Simulation summary

Within vdW-DF-cx, corundum V2O3 (space group #167) (biaxially strained by -1% in the (10-10) plane) is found to have a net moment of 0.42 μB per atom.
Within PBEsol+SOC, Fe3PbSb2 (space group #187) is found to have a net moment of 1.24 μB per atom.
Within HSE06, Co2CuIn (space group P4/mmm) is found to have a net moment of 0.93 μB per atom.
In the lab, unstrained Mn3ZnC (perovskite, Pm-3m) shows a saturation moment per atom of 0.6 μB. Mn3ZnC (space group Pm-3m) (+2.4% biaxial strain in the (110) plane, other dimensions held) was studied in HSE06, where its net moment equals 2.23 μB per atom.
wolframite-type NiWO4 was studied in LDA+U (remark: not the ground state), where its net moment equals 0.33 μB per atom.
ordered Co2NiAl1.5In1.5 (space group #139) was studied in r²SCAN, where its net moment equals 0.26 μB per atom.
Cs3CuF6 (space group P-1) was studied in LDA+U, where its net moment equals 0.20 μB per atom.
Within LDA, Ni2Al (space group #227) (constrained to the Ni2In lattice) is found to have a net moment of 0.00 μB per atom.
CrSnO2 (space group #194) was studied in MVS, where its net moment equals 0.74 μB per atom.
Within r2SCAN+rVV10, MnFe2ZnN (space group P4/mmm) (-1% biaxial strain in the (110) plane) is found to have a net moment of 1.61 μB per atom.
Ca2La4Mn2ON (space group #139) was studied in PBEsol+SOC, where its net moment equals 0.72 μB per atom.
Within HSE06, Sc2HfCo3 (space group P4/mmm) is found to have a net moment of 0.21 μB per atom.
Cu2SiO4 (space group #122) (biaxially strained by -0.8% in the (001) plane) was studied in HSE03, where its net moment equals 0.29 μB per atom.
BaRuFeSe6 (space group P312) was studied in r²SCAN (remark: doubtful: it relaxed to a cell whose proportions differ from the given one's by over 8%), where its net moment equals 0.26 μB per atom.
MgFeO2 (space group #123) was studied in BLYP, where its net moment equals 1.00 μB per atom.
Ni2TaPO7 (space group #8) was studied in r2SCAN+rVV10 (remark: not the ground state), where its net moment equals 0.36 μB per atom.
NiCu2In (space group #123) (constrained to the NiCu2Al lattice) was studied in TM, where its net moment equals 0.00 μB per atom.
LaFeCo2 (space group #12) was studied in r²SCAN, where its net moment equals 1.17 μB per atom.
Within N12, TaMnTe4 (space group P2/m) is found to have a net moment of 0.55 μB per atom.
MgCoGa (space group #107) was studied in optB88-vdW, where its net moment equals 0.14 μB per atom.
Within BLYP, Ir2MnAl (space group #123) is found to have a net moment of 1.06 μB per atom.
Within MS0, BaNi2Sn2O7 (space group #139) (remark: not the ground state) is found to have a net moment of 0.33 μB per atom.
CoB (space group #187) (constrained to the RuB lattice) was studied in PBEsol+SOC, where its net moment equals 0.16 μB per atom.
Within LDA+SOC, ScMnFe2Co2 (space group #44) is found to have a net moment of 1.71 μB per atom.
Within HSE06, Ba2LaRuO6 (space group R-3) (+2% uniaxial strain along [0001]) (remark: not the ground state) is found to have a net moment of 0.30 μB per atom.
Within AM05, Mn6SSe2Te3 (space group #6) (constrained to the Mg6SSe2Te3 lattice) is found to have a net moment of 2.49 μB per atom.
Fe5Co (space group #65) was studied in r²SCAN, where its net moment equals 2.49 μB per atom.
Within HSE06, FeGa2Te4 (space group #111) (remark: not the ground state) is found to have a net moment of 0.57 μB per atom.
Within mBEEF, L10 IrMn (sheared by +5.4% between the [110] and [001] axes) is found to have a net moment of 0.00 μB per atom.
Co4Cu5 (space group I4/mmm) was studied in GGA-PBEsol, where its net moment equals 0.71 μB per atom.
Within LDA, Ni3Zn (space group #123) is found to have a net moment of 0.23 μB per atom.
Within rev-vdW-DF2+SOC, ScPdCoIn (space group #216) is found to have a net moment of 0.22 μB per atom.